DFT results

According to r²SCAN+U, MnThO3 in Pnma has a G of 57 GPa and an elastic modulus of 152 GPa.
At the DFT-r2SCAN level, WRe3C2 in P6_3/mmc shows a G of 256 GPa and an elastic modulus of 634 GPa.
At the DFT-r2SCAN level, V3MnB8 in P6/mmm shows a G of 222 GPa and an elastic modulus of 516 GPa.
According to DFT-r2SCAN, orthorhombic perovskite lanthanum vanadium trioxide has a G of 87 GPa and an elastic modulus of 223 GPa.